Q: What does DFT-PBEsol give for a TaNbAsP(010) slab in Pc (4.8 Å thick film)?
A: The work function is 4.7 eV.

Task: estimate the DFT (r2SCAN) result for a neutral Se vacancy defect (Vac_Se) (4-fold site) in a sheet of SrHfSe6 (32-atom host supercell) (remark: doubtful).
Answer: density of states within about 0.4 eV of the Fermi level 0.307 states/eV per atom